formula  case  theory  remark  result
tetragonal (P42/nmc) HfO2 with La on 6.25% of the cation sites and compensating vacancies on 1.56% of the O sites  clamped to the polar phase's (111) plane at +1% biaxial strain, in its own lowest orientation, one quasi-random Hf30La2O63 cell  r²SCAN  the same calculation in r2SCAN+rVV10 missed its lab check; the tetragonal cell is distorted, and is tetragonal only on average  average low-frequency dielectric constant at constant strain 33.9; strain-clamped static relative permittivity normal to the film, c axis at about 55° to the normal 26.6; lowest principal static κ at fixed strain 24.9; middle principal static relative permittivity at fixed strain 29.8; highest principal static k value at fixed strain 47.1
Be-substituted rocksalt MgO (1 Be_Mg per 16-f.u. cell)  (111) film clamped to the lattice of TiN, space group Cm, pseudocubic axes a ≤ b ≤ c, single domain at 0 K and fixed strain  r2SCAN+rVV10 with PBEsol's Born charges and ε∞  this method missed its lab check; r2SCAN+rVV10 misses the rise in permittivity seen in real (Be,Mg)O films  orientationally averaged static dielectric constant 10.1; zero-frequency dielectric constant for E ⊥ film plane 10.0; static dielectric tensor component εaa 10.1; static dielectric tensor component εbb 10.2; static permittivity parallel to the c axis 10.2